crystal & space group & method & formation energy [eV per atom] \\
\hline
orthorhombic FeNi$_5$ & Cmmm, #65 & HSE06 & -0.18 \\
Sc3Se2Te2 & C2/m & SevenNet-l3i5 (machine-learned potential) & -1.49 \\
Zr2NiAl8 & P4/mmm & r2SCAN & -0.52 \\
trigonal Ca$_2$PbTe$_3$ & P$\bar{3}$m1, #164 & LDA & -1.24 \\
Cd2SnSiSb4 & I-4 & PBEsol & 0.05 \\
rhombohedral Lu$_2$Y$_2$GaN$_5$ & R$\bar{3}$m, #166 & r²SCAN+D3(BJ) & -1.66 \\
trigonal Cd$_2$Hg$_2$Se$_3$Te & P3m1, #156 & r²SCAN+rVV10 & -0.41 \\
orthorhombic VTi$_3$C$_4$ & Cmmm, #65 & r2SCAN & -0.94 \\